First-principles data

Crystal	Space group	Case	Theory	Remark	Result	observed
Sr4BiBr5	C2/m	(100) face, thickness t = 9.2 Å	PBEsol	-	specific surface energy 0.16 J/m²	-
MgInVCl6	P312	(11-20) surface, 6.3 Å film	HSE06	-	calculated E_g 2.77 eV	-
K4MgCdSn2	P-6m2	-	HSE06	-	calculated occupied-unoccupied gap 0.000 eV	-
PtS2 (platinum disulfide)	R-3m	-	evGW0@r2SCAN	-	calculated E_g 1.69 eV	PtS2 (P-3m1): band gap 0.95 eV
MoIr3O8	R-3	neutral vacancy on the O sublattice (next to 2 Ir and 1 Mo), 24-site supercell, all Δμ = 0 relative to the elemental phases	LDA	-	defect formation energy 4.89 eV	-
GaBAs2	P3m1	neutral Ga vacancy (site 1 of 3), 48-atom cell, from the pure elements	SCAN	doubtful: it includes the strain energy of another functional's geometry	defect formation energy 1.75 eV	-
Nb4GaGe	P4/mcc	(101) face, thickness t = 8.0 Å	optB88-vdW	-	work function φ 4.18 eV	-
LaRuSbO6	P312	Bi substituting for Ru, 1 in 6	r2SCAN	-	net spin magnetization integrated over the cell 11 μB; largest on-site spin moment 1.479 μB	-
Th2S2SeH2	-	substitutional Ce impurity at the Th site in a sheet, doped with 12.5% cerium	rev-vdW-DF2+U	doubtful	conduction band minimum below the vacuum level 5.87 eV	-
Nb2MnPd9	P4/mmm	neutral Nb-on-Pd antisite defect (site 4 of 4), 24-atom supercell	PBEsol	-	DOS near E_F (about ±0.4 eV) 0.590 states/eV per atom; spin polarization P close to the Fermi level 9.73 %; net spin magnetization integrated over the cell 8.552 μB; largest on-site spin moment 3.927 μB	-
Hf2Si (dihafnium silicide)	-	(100)-oriented slab, ~10 Å thick, outermost Hf replaced by Ti	HSE06	-	work function φ 3.03 eV	-
Mg4CdHgZn2Se8	Pm	-	HSE06	-	calculated E_g 1.88 eV	-
SrHg2In2	I4/mmm	Cd substituting for In, 1 in 10	PET-MAD-S 1.6 (machine-learned potential)	-	substitution energy E_sub 0.13 eV	-
Pb3SSeTe	C2/m	Cl substituting for S, 1 in 6	SevenNet-0 (machine-learned potential)	-	substitution energy E_sub -0.95 eV	-
AgCN4H4	P-1	neutral N-on-Ag antisite, 40-atom cell	HSE06+D3(BJ)	-	calculated largest spacing between adjacent energy levels near the Fermi level 1.909 eV; calculated occupied-unoccupied gap 1.651 eV; net spin magnetization integrated over the cell 2 μB	-
Fe3Ga	Pm-3n	-	PBEsol+DMFT	-	maximum dynamically screened moment of a d shell in the paramagnetic state 1.712 μB; max. d-shell μ_inst 2.321 μB	-
TiRu5Si4	P4/mmm	(110) face, thickness t = 8.3 Å	r2SCAN+SOC	doubtful: it includes the strain energy of another functional's geometry	specific surface energy 1.85 J/m²	-
wakefieldite (yttrium orthovanadate)	-	substitutional Ce impurity at the Y site, 1/6 substitution	PBEsol	-	lattice parameter a 7.136 Å; unit-cell edge length c 6.268 Å; average distance from the dopant site to its 8 nearest neighbors 2.392 Å; ΔV/V (per-atom volumes) 1.230 %	-
Ta3TiVC5	I4mm	-	PBEsol	without LO-TO splitting	highest optical phonon frequency at Γ 757 cm^-1	-
BaMgBiF	P4/nmm	Fe substituting for Mg, 1 in 8	SCAN+rVV10	doubtful: it includes the strain energy of another functional's geometry	substitution energy E_sub 1.85 eV	-
AgBi2O3F	P21/m	(010) face, thickness t = 3.5 Å	r2SCAN	-	calculated E_g 2.70 eV	-
AuCu3	I4/mmm	-	HSE06	-	DOS near E_F (about ±0.4 eV) 0.239 states/eV per atom	-
B4PAs2Sb	R3m	(11-20) face, thickness t = 3.4 Å	r2SCAN	-	ionisation energy 5.58 eV	-
ZrTaSn2Se8	P2/m	neutral Zr interstitial, 36-atom cell, from the pure elements	OFR2	doubtful: it includes the strain energy of another functional's geometry	defect formation energy -2.55 eV	-
Pd2NiSb6	P-31m	(10-10) surface, 11.4 Å film	r2SCAN	-	mean nearest-neighbor separation 2.594 Å; separation of the film's two opposite outermost atomic planes 9.360 Å; shortest interatomic contact 2.564 Å	-
CaRu2P2	I4/mmm	K substituting for Ca, 1 in 5	HSE06	-	DOS near E_F (about ±0.4 eV) 0.213 states/eV per atom	-
Pd2Sn3	P63/mmc	-	mBEEF	-	DOS near E_F (about ±0.4 eV) 0.323 states/eV per atom	-
BaSr2O3	Immm	-	PBEsol	-	volume 18.1 Å^3/atom	-
KBH4	P42/nmc	(100) surface, 4.6 Å film	SG4	-	conduction band minimum below the vacuum level 1.03 eV	-
ScCu9Ga2	R-3m	-	HSE06	-	DOS near E_F (about ±0.4 eV) 0.398 states/eV per atom	-
AgSbTe2	I41/amd	Ge substituting for Sb, 1 in 8	r2SCAN+rVV10	-	substitution energy E_sub 0.11 eV	-
La3Ag2Zn	P4/mmm	(110) face, thickness t = 5.3 Å	r2SCAN+SOC	doubtful: it includes the strain energy of another functional's geometry	specific surface energy 0.87 J/m²	-